| crystal | space group | case | functional | theoretical band gap [eV] |
|---|---|---|---|---|
| CdLaAu2Zn2 | P-3m1 | uniaxially strained by +2.25% along [11-20], zero transverse strain | HSE06 | 0.00 |
| C6Cl4O6Ru2 | C2/m | at p = 2 GPa | HSE06 | 3.96 |